Within r2SCAN+D3(BJ), a neutral As interstitial in In3GaAs3Sb [P1] (32-atom cell) is found to have a total magnetic moment per cell of 1.007 μ_B and a maximum spin magnetic moment on a single atom of 0.214 μ_B. Bi₃SnLa₈Te₄ [R3̄m] was studied in r²SCAN, where its average DOS within approximately ±0.4 eV of the Fermi level equals 0.426 states/eV per atom. Within r²SCAN, ScSbS₃ [C2/m] is found to have a mh* (harmonic average over directions) of 0.726 m₀. Within r²SCAN, Au₄PtNiCd₆ [I4/mmm] is found to have a cell volume per atom of 17.9 Å³/atom. A (112̄0) surface slab of InAu₄Sc₂Mg (approximately 12 Å thick, {110} in cubic notation) was studied in GGA-PBEsol, where its average DOS within approximately ±0.2 eV of the Fermi level equals 0.537 states/eV per atom. Within r²SCAN, Ga₂Rh₃Ca [P6/mmm] is found to have a length of lattice vector a of 5.600 angstrom and a lattice constant c of 3.777 angstrom. Within TM, Ni on the Pt site in PtAs [P3̄m1] (substitution level 1/18) (remark: doubtful: it includes the strain energy of another functional's geometry) is found to have an energy of substitution of 0.52 eV. Within MACE-MPA-0 (machine-learned potential), a CuPd₂Mg(110) slab [Fm3̄m] (8.6 Å thick layer) is found to have a surface energy per unit area of 1.18 J/m2. The (100) surface of Zr2TiSi2 [P4/mbm] (6.8 Å film) was studied in r²SCAN, where its work function φ equals 3.46 eV. a rocksalt strontium polonide(001) slab (6.8 Å thick layer) was studied in GGA-PBEsol, where its conduction band minimum below the vacuum level equals 2.74 eV. Within r²SCAN, HfSc₅N₄ [C2/m] is found to have an average DOS within approximately ±0.2 eV of the Fermi level of 0.406 states/eV per atom. Al on the Si site (3-fold site) in Ni₂Hf₃Si₄ [C2/m] (substitution level 1/12) was studied in DFT-LDA, where its average DOS within approximately ±0.4 eV of the Fermi level equals 0.399 states/eV per atom. A neutral Sc monovacancy (site 1 of 3) in AuSc₅Mg₄ [P4/mmm] (40-atom cell, chemical potentials of the pure elements) was studied in r²SCAN, where its E_form equals 1.66 eV. Ir on the In site in blue gold (In₂Au) (substitution level 1/16) was studied in GGA-PBEsol (remark: doubtful), where its energy of substitution equals 2.11 eV. Within HSE, a hafnium monoboride(001) slab [Cmcm] (8.0 Å thick layer) (remark: doubtful: it includes the strain energy of another functional's geometry) is found to have a surface energy per unit area of 2.87 J/m2. Within PBE0, BiGa₂Ir₄Nb₄Sb [I4̄] is found to have a shear modulus (VRH average) of 81.42 GPa, an E_VRH of 214.3 GPa, a maximum zone-centre vibrational frequency of the computational cell of 261.9 cm-1, a ΔE_mix vs. I4̄2d Nb₂Ir₂GaBi and I4̄2d Nb₂Ir₂GaSb of 1.492 meV per atom, a Poisson's ratio (Voigt–Reuss–Hill average) of 0.316 and a polycrystalline longitudinal sound velocity of 5.080 km/s. Within MACE-MPA-0 (machine-learned potential), a Zn₃CdSe₂Te₂(010) slab [Cm] (6.3 Å thick layer) is found to have a surface energy per unit area of 0.21 J/m2. a Zn₅MnHf₆(001) slab [Immm] (6.8 Å thick layer) was studied in HISS (remark: doubtful: it includes the strain energy of another functional's geometry), where its surface energy per unit area equals 2.03 J/m2. Within DD-RSH-CAM, Ge on the As site in Al₂InP₂As [P6₃mc] (substitution level 1/8) is found to have a calculated E_gap (HOMO-LUMO) of 0.000 eV. an AuTaHf(100) slab [P4/nmm] (6.9 Å thick layer) was studied in mBEEF, where its average DOS within approximately ±0.2 eV of the Fermi level equals 1.055 states/eV per atom. Within DFT-LDA, RbCsO [R3m] (remark: doubtful: it relaxed to a cell whose proportions differ from the given one's by over 8%) is found to have a shear modulus (VRH average) of 7.21 GPa, an E_VRH of 18.85 GPa, an elastic stiffness coefficient c11 of 34.35 GPa, an elastic stiffness coefficient c12 of 12.62 GPa, an elastic stiffness coefficient c13 of 12.37 GPa and an elastic stiffness coefficient c33 of 15.74 GPa. Within GGA-PBEsol, Sn on the Pb site (site 3 of 4) in Pb₈S₆SeTe [P2/m] (substitution level 1/16) is found to have an energy of substitution of 0.22 eV. Within WC, the (100) surface of WRh2Cu [I4/mmm] (3.9 Å film) (remark: doubtful: it includes the strain energy of another functional's geometry) is found to have a surface energy per unit area of 2.87 J/m2. A neutral Ba monovacancy (site 1 of 2) in AgBa₄Ge [C2/c] (calculated in a cell of 24 atoms) was studied in OFR2, where its average DOS within approximately ±0.4 eV of the Fermi level equals 0.907 states/eV per atom. Within HSE, a Nb₂ScB₆(101̄0) slab [P6/mmm] (13.9 Å thick layer) (remark: doubtful: it includes the strain energy of another functional's geometry) is found to have a surface energy per unit area of 3.84 J/m2. Within DFT-LDA, neutral Te on the Sb site in Y₂SbTe [R3̄m] (calculated in a cell of 28 atoms) is found to have an average DOS within approximately ±0.4 eV of the Fermi level of 0.424 states/eV per atom. a Ga₂BN₂P(100) slab [Imm2] (4.8 Å thick layer) was studied in HSE, where its calculated electronic band gap equals 1.59 eV. Within r2SCAN+D3(BJ), S on the Se site (site 2 of 4) in ordered In₀.₅Ga₀.₅Se [P6̄m2] (substitution level 1/24) is found to have an energy of substitution of -0.16 eV. Within HSE, an Al₂PtSr(112̄0) slab [R3̄m] (10.8 Å thick layer) (remark: doubtful) is found to have an average DOS within approximately ±0.2 eV of the Fermi level of 0.456 states/eV per atom. Neutral interstitial N in Bi₃Ba₇O₂ [I4/mmm] (calculated in a cell of 24 atoms) was studied in r²SCAN, where its largest atomic shift in the host crystal equals 0.652 angstrom. A neutral Pd monovacancy (9-fold site) in Bi₂Pd₄Ca₃ [C2/m] (36-atom cell, chemical potentials of the pure elements) was studied in SevenNet-0 (machine-learned potential), where its E_form equals 0.53 eV. HfTaTeSSe2 [C2/m] was studied in r2SCAN+D3(BJ), where its E_f equals -1.14 eV atom⁻¹.